Computed values

r2SCAN predicts that CdCr$_2$TiO$_6$ [No. 146] (remark: doubtful) has a m$_e$* of 3.81 m_e.